Crystal & Space group & expt. & Method & Result \\
\hline
trigonal Ca5Ge5H2Br14 & P3m1 & - & vdW-DF-cx & calculated smallest valence-to-conduction band separation at the same k-point 0.19 eV \\
orthorhombic TlCl (thallium chloride) & Cmcm & TlCl (phase not stated): electron mass = 0.551 m_e (polaron mass, at 5 K or lower, cyclotron resonance) & r²SCAN+rVV10 & m_e* 0.35 m₀ \\
orthorhombic SrMg4Si & Cmcm & - & r²SCAN & lowest principal resistivity ρ_min at 300 K (phonon scattering only) 10.17 uOhm cm; ratio of the resistivity along the least conductive direction to that along the most conductive 20.50; r2SCAN electron-phonon resistivity at 77 K in the Ziman approximation 2.38 uOhm cm; r2SCAN relative temperature coefficient of the electron-phonon resistivity, d(ln ρ)/dT, at 300 K 0.372 % per K; r2SCAN Drude scattering time τ at 300 K 19.7 fs; plasma energy ħω_p (r2SCAN) 3.75 eV \\
rhombohedral CsIrPbH6 & R3m & - & r²SCAN & atomic volume 17 Å³/atom \\
tetragonal NbBi4 & P4/mcc & - & isotropic Eliashberg theory in PBEsol & isotropic Migdal–Eliashberg critical temperature 0.9 K \\
trigonal BaTlPb & P3m1 & - & GGA-PBEsol & magnetization M 0.0 μB per atom \\
rhombohedral La2CI2 & R-3m & - & r²SCAN+D4 & magnetization M 0.0 μB per atom \\
ScRhH2 & P4/mmm & - & r²SCAN & magnetization M 0.0 μB per atom \\
tetragonal Zn4P5I & I-4 & - & HSE & calculated smallest valence-to-conduction band separation at the same k-point 2.73 eV \\
rhombohedral Bi2SnS4 & R-3m & - & r²SCAN+rVV10 & ρ 6.16 g/cm^3; decomposition energy (negative if stable) 48 meV atom⁻¹; cohesive energy (E_coh) 3.41 eV/atom \\
rhombohedral Ba2B3S6Cl & R32 & - & HSE & static ε_r 6 \\
BaTeF6 & Fdd2 & - & r²SCAN & magnetization M 0.0 μB per atom \\
wolframite-type gallium tantalate & - & - & r²SCAN & coherence fraction κ_C/(κ_P + κ_C) at 300 K from r2SCAN BTE calculations 5 %; ratio of κ_L in the most conductive direction to that in the least conductive at 300 K (Boltzmann transport, r²SCAN) 1.72; 4-phonon to total scattering rate ratio for heat-carrying modes (phonon BTE, r2SCAN, 300 K) 3 % \\
orthorhombic NaCaIBr2 & Cmcm & - & r²SCAN & ρ 3.59 g/cm^3; decomposition energy (negative if stable) 38 meV atom⁻¹; cohesive energy (E_coh) 3.36 eV/atom \\
orthorhombic Mn4BeB4 & Immm & - & r²SCAN & magnetization M 1.0 μB per atom \\
tetragonal Pb2PoTe & P4/mmm & - & r²SCAN+rVV10 & magnetization M 0.0 μB per atom \\
Th2ZrN3Br3 & Pmmn & - & r²SCAN+rVV10, averaged at 300 K & average hole effective mass 1.16 m₀ \\
cubic ScTiAl6 & Fm-3m & - & r²SCAN & atomic volume 16 Å³/atom \\
double perovskite Cs2AgInBr6 & Fm-3m & - & r²SCAN+rVV10 & hole effective mass in the heaviest direction 0.64 m₀; separation ΔE between the top valence band and the next lower band at the hole band edge 0.00 eV; smallest splitting between the lowest and next conduction bands near the conduction band minimum 4.23 eV; smallest separation ΔE_min to the next band for near-edge hole states 0.00 eV \\
trigonal PbSiTeO6 & P312 & - & r²SCAN & magnetization M 0.0 μB per atom \\
Li2VO2N & Cmc21 & - & r²SCAN+rVV10 & formation enthalpy -2.0 eV/atom \\
monoclinic Tm2S3 (thulium(III) sulfide) & P21/m & density = 6.27 g/cm³ (Ho2S3 type) & r²SCAN & ρ 6.53 g/cm^3; decomposition energy (negative if stable) 21 meV atom⁻¹ \\
tetragonal Lu(BF4)F2 & P-42m & - & r²SCAN, of the electrons alone, at long wavelengths & real part of the refractive index 1.407; birefringence magnitude 0.004 \\
orthorhombic Sr2La2Sb3 & Fdd2 & - & PBEsol, quasi-harmonic to first order & average linear thermal expansion coefficient from 300 to 1000 K calculated with PBEsol 14.2 ×10⁻⁶ K⁻¹; direction-averaged linear CTE at 300 K from PBEsol 13.9 ×10⁻⁶ K⁻¹; GGA-PBEsol mean Grüneisen coefficient at 300 K 1.48; PBEsol thermal pressure coefficient at 300 K 1.86 MPa/K \\